tetragonal AgPdBaSb$_2$ in I-4m2 | r2SCAN+rVV10 | 5d-projected local density of states at the Fermi level per eV per barium atom 0.22 | 4d-projected local density of states at the Fermi level per eV per palladium atom 0.26 | 4d-projected local density of states at the Fermi level per eV per silver atom 0.058 | 5s-projected local density of states at the Fermi level per eV per antimony atom 0.023 | 5p-projected local density of states at the Fermi level per eV per antimony atom 0.35
A15 SnMo$_3$ | r2SCAN meta-GGA | 4d-projected local density of states at the Fermi level per eV per molybdenum atom 0.68 | 5s-projected local density of states at the Fermi level per eV per tin atom 0.007 | 5p-projected local density of states at the Fermi level per eV per tin atom 0.094
monoclinic BiInAu$_2$ in Pm | r2SCAN meta-GGA | 5d-projected local density of states at the Fermi level per eV per gold atom 0.087 | 5s-projected local density of states at the Fermi level per eV per indium atom 0.13 | 5p-projected local density of states at the Fermi level per eV per indium atom 0.37 | 6s-projected local density of states at the Fermi level per eV per bismuth atom 0.033 | 6p-projected local density of states at the Fermi level per eV per bismuth atom 0.56
hexagonal CuTi$_4$C$_3$ in P6$_3$/mmc | r2SCAN meta-GGA | 3d-projected local density of states at the Fermi level per eV per titanium atom 0.65 | 3d-projected local density of states at the Fermi level per eV per copper atom 0.15 | 2p-projected local density of states at the Fermi level per eV per carbon atom 0.081
Tm2Al3Si2 in C2/m | r2SCAN meta-GGA | 5d-projected local density of states at the Fermi level per eV per thulium atom 0.42 | 3p-projected local density of states at the Fermi level per eV per aluminum atom 0.16 | 3p-projected local density of states at the Fermi level per eV per silicon atom 0.14
La4GeSiSe2 in Imma | r2SCAN+rVV10 | 5d-projected local density of states at the Fermi level per eV per lanthanum atom 0.11 | 4f-projected local density of states at the Fermi level per eV per lanthanum atom 0.030 | 4s-projected local density of states at the Fermi level per eV per germanium atom 0.00 | 4p-projected local density of states at the Fermi level per eV per germanium atom 0.26 | 3p-projected local density of states at the Fermi level per eV per silicon atom 0.24 | 4p-projected local density of states at the Fermi level per eV per selenium atom 0.042
orthorhombic RhCo$_5$Zr$_6$ in Cmmm | r2SCAN meta-GGA | 4d-projected local density of states at the Fermi level per eV per zirconium atom 0.74 | 3d-projected local density of states at the Fermi level per eV per cobalt atom 0.23 | 4d-projected local density of states at the Fermi level per eV per rhodium atom 0.23
RhIr2Si2 in P-3m1 | r2SCAN meta-GGA | 4d-projected local density of states at the Fermi level per eV per rhodium atom 0.17 | 5d-projected local density of states at the Fermi level per eV per iridium atom 0.23 | 3p-projected local density of states at the Fermi level per eV per silicon atom 0.078
tetragonal RhTa$_3$ in P4/mmm | r2SCAN meta-GGA | 5d-projected local density of states at the Fermi level per eV per tantalum atom 0.62 | 4d-projected local density of states at the Fermi level per eV per rhodium atom 0.63
rhombohedral Ti$_8$CN$_4$ in R-3m | r2SCAN meta-GGA | 3d-projected local density of states at the Fermi level per eV per titanium atom 0.78 | 2p-projected local density of states at the Fermi level per eV per carbon atom 0.058 | 2p-projected local density of states at the Fermi level per eV per nitrogen atom 0.060
hexagonal Pt$_2$La$_2$GeAs in P-6m2 | r2SCAN meta-GGA | 4p-projected local density of states at the Fermi level per eV per arsenic atom 0.22
VPt9Ga2 in P4/mmm | r2SCAN meta-GGA | 3d-projected local density of states at the Fermi level per eV per vanadium atom 0.86 | 5d-projected local density of states at the Fermi level per eV per platinum atom 0.71 | 4s-projected local density of states at the Fermi level per eV per gallium atom 0.044 | 4p-projected local density of states at the Fermi level per eV per gallium atom 0.12
tetragonal Ni$_3$MgSr$_2$Ge$_4$ in P-4m2 | r2SCAN meta-GGA | 4d-projected local density of states at the Fermi level per eV per strontium atom 0.37 | 3d-projected local density of states at the Fermi level per eV per nickel atom 0.61 | 4s-projected local density of states at the Fermi level per eV per germanium atom 0.036 | 4p-projected local density of states at the Fermi level per eV per germanium atom 0.47
hexagonal Sn$_4$In$_6$Sr in P-6m2 | r2SCAN meta-GGA | 4d-projected local density of states at the Fermi level per eV per strontium atom 0.35 | 5s-projected local density of states at the Fermi level per eV per indium atom 0.13 | 5p-projected local density of states at the Fermi level per eV per indium atom 0.31 | 5s-projected local density of states at the Fermi level per eV per tin atom 0.082 | 5p-projected local density of states at the Fermi level per eV per tin atom 0.48
cubic AlCuPtMg in F-43m | r2SCAN meta-GGA | 5d-projected local density of states at the Fermi level per eV per platinum atom 0.21 | 3d-projected local density of states at the Fermi level per eV per copper atom 0.083 | 3p-projected local density of states at the Fermi level per eV per aluminum atom 0.44
Sc4MgPdAl2 in R-3m | r2SCAN meta-GGA | 3d-projected local density of states at the Fermi level per eV per scandium atom 0.62 | 4d-projected local density of states at the Fermi level per eV per palladium atom 0.22 | 3p-projected local density of states at the Fermi level per eV per aluminum atom 0.15